crystal; case; method; remark; result
vacuum-separated ZrO2 (111) slab containing 5 cation planes and constructed from the non-centrosymmetric orthorhombic structure (space group Pca2_1); polar axis c, with 6 H2O taken up on each face per 46 Å² cell; r2SCAN+rVV10; not checked against measurements; "average bond length of OH coordinated to 2 cations on the negatively polarized surface 2.16 angstrom; mean q_Bader of OH bound to 2 cations (P− surface) -0.69 e; mean Bader charge of H2O bound to no cations (at the polarization's negative face) 0.00 e; average bond length of H2O coordinated to 1 cation on the negatively polarized surface 2.25 angstrom; mean atoms-in-molecules (AIM) charge of H2O linked to 1 cation on the negatively poled face 0.00 e"
a free-standing (001) film of 6 cation layers cut from polar orthorhombic (Pca21) Hf0.5Zr0.5O2; polar axis c, Hf and Zr in alternate planes, 1×2 cell, with 3 × (OH⁻ added on the positive face and H⁺ added on the negative face) per 53 Å² cell; r2SCAN+rVV10; not checked against measurements; "d_avg(OH–cation) for 2-fold coordination at the positive polar surface 2.20 angstrom; mean q_Bader of OH bound to 2 cations (P+ surface) -0.69 e"